DFT results

[r²SCAN] MgNi3S4 (P-43m), sheared by +3% between the [001] and [110] axes: lowest optical-branch frequency at the BZ center (negative for an imaginary mode) = 98.19 cm⁻¹
[HSE] AsBi3Ga4 (R3m): mean atomic volume = 29.7 A^3/atom
[r²SCAN] ordered PbSi0.5Ge1.5 (P3m1): DOS within ~0.2 eV of EF = 0.120 states/eV per atom
[RPA@r²SCAN] C2MoTi (R3m): E_f = -0.55 eV atom⁻¹